| Formula | System | Functional | Remark | Result |
|---|---|---|---|---|
| the reaction cyclo[CH(SiH3)CHCHCHCH]* → cyclo[CH(SiH2)CHCHCHCH]* + H* on Si-terminated ZrSi2(021) (axes c < a < b) | - | rev-vdW-DF2 | not checked against measurements | ΔE of reaction with adsorbates at infinite separation -0.78 eV |
| bare InP(110) | Sn atom (in C6H18N3Sn; bonded to 3 N) of reacted Sn(NMe2)4 (split into C6H18N3Sn (on In) and C2H6N (on P)), coverage 0.68 per nm² | r²SCAN ΔSCF on r²SCAN+rVV10 geometries | its lab check passed, but had no case like this; its calibration, in a metal, may not carry over; other products may be lower | E_B(Sn 3d5/2) (adsorbate-free surface E_vac = 0, calibrated to one experimental line) 490.55 eV |
| interstitial H near the interface of SiO2 on relaxed Si0.75Ge0.25(001) | 8.6 Å into the Si0.75Ge0.25 from interface 1, bonded to 2 Si at charge +1, bonded to 1 Si at charge -1 | HISS | one site in one model; its depth differs with its charge; the same calculation in HSE06 missed its lab check | effective correlation energy U for defect charge q = 0 -0.44 eV |
| gaseous WO2(NEt2)2 | name: bis(diethylamido)dioxotungsten | ωB97X-D3(BJ) | - | Hirshfeld charge of the tungsten atom 0.78 e; per-atom O Hirshfeld charge -0.38 e; Hirshfeld charge on each diethylamido ligand 0.00 e |